Simulation summary

crystal; space group; case; theory; result; experimental value
orthorhombic Nb2CN; Imm2, no. 44; (010) in-plane biaxial strain of +3%; DFT (PBE); "length of lattice vector a 3.097 angstrom; unit cell dimension b 5.687 angstrom; c-axis length 5.367 angstrom; volumetric mass density 7.444 g/cm³; ⟨d_NN⟩ 2.258 angstrom; minimum first-shell coordination distance d_min of C 2.269 angstrom"; -
rutile TiO2; P42/mnm, no. 136; +3% axial strain in the [001] direction; DFT (PBEsol); "length of lattice vector a 4.548 angstrom; c-axis length 3.031 angstrom; volumetric mass density 4.232 g/cm³; ⟨d_NN⟩ 1.960 angstrom; minimum first-shell coordination distance d_min of Ti 1.960 angstrom; maximum first-shell bond length around titanium 1.968 angstrom"; "unstrained TiO2 (rutile, P42/mnm): density = 4.2 g/cm³; unstrained TiO2 (tP6, P42/mnm): a = 4.59 Å"
tetragonal ordered Si0.5Sn0.25Ge0.25; P-4m2, no. 115; -; DFT (r2SCAN); "length of lattice vector a 4.080 angstrom; c-axis length 5.807 angstrom; volumetric mass density 4.252 g/cm³; ⟨d_NN⟩ 2.474 angstrom"; -
SbGaNP; Pm; -; DFT (PBEsol); "length of lattice vector a 5.979 angstrom; unit cell dimension b 3.549 angstrom; c-axis length 7.001 angstrom; volumetric mass density 5.299 g/cm³; ⟨d_NN⟩ 2.123 angstrom; conventional-cell β 93.97 degrees"; -
SiGe5N8; I-4; -0.75% biaxial strain in the (001) plane; DFT (PBEsol); "length of lattice vector a 6.747 angstrom; c-axis length 6.801 angstrom; volumetric mass density 5.399 g/cm³; ⟨d_NN⟩ 1.812 angstrom; minimum first-shell coordination distance d_min of Ge 1.841 angstrom; maximum first-shell bond length around germanium 1.867 angstrom"; -
tetragonal SrZrO3; P4mm, no. 99; external pressure of 9 GPa; DFT (PBE); "length of lattice vector a 4.093 angstrom; c-axis length 4.126 angstrom; volumetric mass density 5.449 g/cm³; ⟨d_NN⟩ 2.169 angstrom; minimum first-shell coordination distance d_min of O 2.009 angstrom; maximum first-shell bond length around oxygen 2.118 angstrom"; SrZrO3 (Pnma) at ambient pressure: density = 5.52 g/cm³ (theoretical (X-ray) density, alternative report)
Nb2MnFe3Si3; Ima2; -; DFT (PBE); "length of lattice vector a 6.553 angstrom; unit cell dimension b 11.21 angstrom; c-axis length 6.461 angstrom"; -
orthorhombic Mg3B2MnO8; Pmc21, no. 26; -; PBE+U; "length of lattice vector a 3.079 angstrom; unit cell dimension b 9.459 angstrom; c-axis length 9.350 angstrom"; -